formula, space group, case, theory, electron work function [eV]
SnCoTi4, No. 124, "(101) surface, 6.0 Å film", DFT (PBEsol), 4.0